amorphous HfO2 with 6.7 OH per nm², reaction C2H5* + H2O → C2H6O + H* at a full inhibitor layer of iodoethane (bound by EtI → C2H5* + I*; 1.7 per nm²), 1.19 nm² cell, gas at 10 Pa / transition-state theory on rev-vdW-DF2//r2SCAN+rVV10 (remark: r2SCAN+rVV10 missed its lab check on layers' densities and losses; one patch of a glass that a learned potential made; other bonds change too) / Ea for desorption of the gaseous product (Arrhenius, 250 °C): 0.77 eV / log10 k_des (k_des in s⁻¹) for the gaseous product at 250 °C: 10.0
amorphous SiO2 with 4.1 OH per 100 Å² of surface, reaction O-H* + Ni(dmap)2 → O-Ni(dmap)* + Hdmap (Ni(dmap)2 = bis(1-dimethylamino-2-propoxo)nickel), lateral cell area 1.45 nm², under 10 Pa of gas / transition-state theory on ωB97M-V//r2SCAN+rVV10 (remark: not checked against measurements; one patch of a glass that a learned potential made; the slab has a lower form; with estimated vibrations) / Ea for desorption of the gaseous product (Arrhenius, 250 °C): 1.52 eV / log10 k_des (k_des in s⁻¹) for the gaseous product at 250 °C: 5.2